[r²SCAN] monoclinic Ca₂Cu₂Sn in No. 15: atomic volume = 21.9 Å³/atom